*SiHI → *SiI + *H on TaSi$_{2}$(10$\bar{1}$2) (Si-terminated) | r2SCAN+rVV10//rev-vdW-DF2 (remark: the same calculation in rev-vdW-DF2 missed its lab check) | activation barrier relative to the adsorbed reactant: 0.02 eV
an isolated pair of neutral Sr and Y atoms, lowest electronic state found, spin-unrestricted | scalar-relativistic MP2 (remark: unlike r2SCAN's) | net unpaired electron count at an internuclear distance of 1 Å: 1 | net unpaired electron count at an internuclear distance of 3 Å: 3
CoAl (cobalt aluminide) in No. 221, unsupported Ø 1.26 nm nanowire with [111] axial orientation, made, Al$_{27}$Co$_{27}$ per period, 54 atoms in total | RPBE on rescaled PBEsol geometries (remark: functionals differ widely on its moments) | largest atomic moment, m$_{max}$: 0.82 μ_B | min. on-site moment μ$_{min}$ (negative if antiparallel to μ$_{max}$): -0.02 μ_B | sum of local magnetic moments per 54-atom cell: 11.25 μ_B
ScNi in No. 221, r²SCAN geometry | PBEsol + Boltzmann transport with a constant relaxation time (remark: the same calculation in r2SCAN missed its lab check on Hall coefficients for a constant mean free path) | low-field Hall coefficient R$_{0}$ at T = 295 K: -0.461 ×10⁻¹⁰ m³/C
Ca$_{4}$Pd$_{4}$Si$_{3}$ in No. 15, crystal structure from r²SCAN, cell edges b, c, a in order of increasing length | r2SCAN+SOC + Boltzmann transport with a constant mean free path (remark: the same calculation in r2SCAN missed its lab check) | effective carrier density derived from the magnitude of the averaged Hall coefficient at 295 K: 2.29 ×10²² cm⁻³ | Hall mobility per nanometre of carrier mean free path (T = 295 K): 0.911 cm²/(V s)
a-InGaZnO$_{4}$ at a low density of 5.53 g/cm³, In atom (bonded to 6 O; 3.57 Å from the defect) at an O vacancy holding one H (charge +1; as H on metal; the missing O was bonded to 3 In and 1 Ga; nearest metals Ga at 1.9 Å, In at 2.2 Å, In at 2.4 Å, In at 2.6 Å and Zn at 3.3 Å) | DFT-r2SCAN (remark: not checked against measurements; a learned potential made the glass; includes a lasting rearrangement of the glass; without the cell's charged background, about 0.2 eV higher per unit of positive charge; with the core hole its sign may differ) | initial-state indium 1s core-electron binding energy minus its mean value in the film without defects: -0.20 eV | initial-state ΔBE(In 1s) vs. the same atom without the defect: 0.04 eV
gaseous Si(NH2)(OMe)3, name: aminotrimethoxysilane | ωB97X-D3(BJ) | Si-N internuclear distance: 1.701 Å | distance from the silicon centre to a ligand oxygen atom: 1.636 Å | smallest nitrogen–silicon–oxygen angle: 106 deg | max. bond angle N-Si-O: 117 deg | min ∠O-Si-O: 105 deg | max. bond angle O-Si-O: 114 deg
amorphous MgSiO3, reaction Mg-O + H2O → Mg-OH + H-O of one molecule with one Mg-O bond, lowest found in a search over such bonds | PBE0-D3(BJ) on r2SCAN+rVV10 geometries (remark: the same calculation in r2SCAN+rVV10 missed its lab check on reaction energies; a learned potential made the glass; the search is unsure in glasses with a metal; the attacked bond doesn't fully break) | reaction energy relative to the gas-phase molecule and the pristine glass (negative = exothermic): -1.13 eV